Calculated properties

We ran WC on cubic ordered InAs0.75P0.25 [P-43m] (remark: doubtful: it includes the strain energy of another functional's geometry) and found that its mixing enthalpy with respect to F-43m InP and F-43m InAs is 4.541 meV atom⁻¹.

When In2AsP [P-4m2] is calculated with DFT-HSE06 (remark: doubtful: it includes the strain energy of another functional's geometry), the mixing enthalpy with respect to F-43m InP and F-43m InAs is 5.962 meV atom⁻¹.

We ran revTPSS on cubic ordered InAs0.25P0.75 [P-43m] (remark: doubtful: it includes the strain energy of another functional's geometry) and found that its mixing enthalpy with respect to F-43m InP and F-43m InAs is 4.045 meV atom⁻¹.